DFT results

- gaseous InF3(PMe3), name: trifluoro(trimethylphosphine)indium: ωB97X-D3(BJ) centre-to-ligand In–F distance 1.965 Å, internuclear separation R(In–P) 2.538 Å, F–In–F interatomic angle 116 deg, smallest F–In–P bond angle 101 deg, widest F–In–P angle 103 deg